compound  symmetry  system  theory  remark  result
Sc2Co2Si  C2/c  (010) surface, 10.0 Å film  r2SCAN+rVV10  -  mean density of states in a window of roughly ±0.2 eV centred on EF 0.764 states/eV per atom
Sn2GeSi2  P-1  Sn-site Pb (PbSn) (next to 1 Ge, 2 Si and 1 Sn), sublattice concentration 1/12  HSE  doubtful: it includes the strain energy of another functional's geometry  energy of substitution 0.55 eV
intermetallic La2AgCu3Al4  P-4m2  Ag-site Pt (PtAg), sublattice concentration 1/4  HSE  -  mean density of states in a window of roughly ±0.4 eV centred on EF 0.524 states/eV per atom
CaPbTi2O6 (calcium lead titanium oxide)  Amm2  neutral Ti self-interstitial (Ti_{i}), 40-site supercell  r²SCAN  -  largest atomic spin magnetic moment 0.751 Bohr magnetons
Hf2PdH2 (hafnium palladium hydride)  I4/mmm  neutral H vacancy (VH), relative to the pure elements, supercell of 25 atoms  r²SCAN  -  E_form 0.69 eV
YGaGe (yttrium gallium germanide)  P3m1  neutral Ge vacancy (VGe), relative to the pure elements, supercell of 24 atoms  LDA  doubtful: it includes the strain energy of another functional's geometry  E_form 1.07 eV
LuHCl  R-3m  2D slab, layer count 3  vdW-DF-cx  -  calculated energy band gap 0.00 eV
SrCuInSe3 (strontium copper indium selenide)  P21/m  -  r²SCAN  doubtful  hole effective mass (harmonic mean over directions) 0.834 m_e